Q: What does HISS give for near-interfacial H_i defect in an a-Y₂O₃/a-SiO₂ stack (amorphous Y₂O₃ layer, 3.7 Å away from interface 1, bonded to 1 oxygen when the charge is +1 and to 3 yttrium when it is -1) (remark: one site in one model; a metastable level in HSE06; includes a wider rearrangement of the stack; the H stays a proton, with its electrons on the stack's own atoms; its depth differs with its charge; the same calculation in HSE06 missed its lab check)?
A: The +1/0 trap level above the valence band edge of amorphous Y₂O₃ is 5.01 eV and the 0/-1 trap level above the valence band edge of amorphous Y₂O₃ is 2.02 eV.